Computed values

G0W0 from r2SCAN gives InBiTe in Pnma, orthorhombic a theoretical band gap by G0W0 of 0.58 eV.